| Formula | System | Method | Remark | Result |
|---|---|---|---|---|
| HF adsorbed on bare amorphous Al2O3 | coverage 0.90 per nm², intact | ωB97M-V//r2SCAN+rVV10 | not checked against measurements; one small patch, and a learned potential made the glass; at best metastable, as a reacted form is lower in r2SCAN+rVV10 | adsorption energy (negative if bound) -0.92 eV |
| adsorbed WCl5 on a bare monoclinic ZrO2 (-111) surface | coverage 0.75 × 10¹⁴ cm⁻², molecular state | rev-vdW-DF2//r2SCAN+rVV10 | not checked against measurements; at best metastable, as a reacted form is lower in r2SCAN+rVV10 | adsorption energy (negative if bound) -3.15 eV |
| SiH2Cl2 adsorbed on Mo(111) | - | r2SCAN+rVV10//rev-vdW-DF2 | the same calculation in rev-vdW-DF2 missed its lab check; some starts fell apart, so it may be short-lived | adsorption energy E_ads (negative = bound) -2.24 eV; E_form (ref. HCl(g), SiH4(g), H2(g)) -3.91 eV |
| C2H2 adsorbate on a tetragonal MoSi2(112) slab with Si termination and a pre-existing Si adlayer of 7.3 atoms/nm² | periodic surface cell of 1.24 square nanometres | RPBE//rev-vdW-DF2 | the same calculation in rev-vdW-DF2 missed its lab check on clean surfaces; the surface itself rearranges; the layer rearranges into a lower form than its reference; the search may have missed a lower arrangement of the layer | adsorption energy E_ads (negative = bound) -1.98 eV; weakening of adsorption relative to the clean surface (positive if weaker) -0.33 eV |
| CH3NH2 on Ni/Si-terminated NiSi(111) | - | optB88-vdW//rev-vdW-DF2 | the same calculation in rev-vdW-DF2 missed its lab check | adsorption energy E_ads (negative = bound) -1.45 eV; E_form (ref. CH4(g), NH3(g), H2(g)) -0.42 eV |
| atomic Cl adsorbed on α-cristobalite SiO2(101) with 4.9 Si-CH3 per nm² | surface coverage 0.61 /nm² | HSE06-D3//r2SCAN+rVV10 | not checked against measurements; at best metastable, as a reacted form is lower in r2SCAN+rVV10 | adsorption energy (negative if bound) -0.24 eV; binding energy relative to ½ Cl2 (negative = more stable than ½ Cl2) 1.08 eV |
| CoCp2 adsorbed on bare Ru(0001) | coverage 0.99 × 10¹⁴ cm⁻², molecular state | r2SCAN+rVV10 | this method missed its lab check | adsorption energy (negative if bound) -1.91 eV |
| CH2CCH2 adsorbed on Ni-terminated δ-Ni2Si(100) (axes b < a < c) | - | optB88-vdW//rev-vdW-DF2 | the same calculation in rev-vdW-DF2 missed its lab check | adsorption energy E_ads (negative = bound) -1.63 eV; reaction energy of formation from gaseous CH4 and gaseous H2 3.02 eV |
| AlCl3 on mono-Cl-terminated Ge(100)-(2×1), both dimer atoms carrying one Cl each | coverage 0.78 × 10¹⁴ cm⁻², molecular state | rev-vdW-DF2//r2SCAN+rVV10 | not checked against measurements; counts from the monomer, though the vapour can be largely dimers | adsorption energy (negative if bound) -0.68 eV |
| acetic acid adsorbed on bare bixbyite In2O3(111) | coverage 0.56 per nm², intact | rev-vdW-DF2//r2SCAN+rVV10 | at best metastable, as a reacted form is lower in r2SCAN+rVV10 | adsorption energy (negative if bound) -0.78 eV |
| GeH4 adsorbed on a free monolayer of WSe2 | coverage 0.66 per nm², intact | RPBE-D3//r2SCAN+rVV10 | not checked against measurements | adsorption energy (negative if bound) -0.25 eV |
| Mo(NtBu)2(NMe2)2 adsorbed on β-Si3N4(0001) with 6.0 F and 6.0 NH per nm² | coverage 0.67 per nm², intact | RPBE-D3//r2SCAN+rVV10 | not checked against measurements | adsorption energy (negative if bound) -0.68 eV |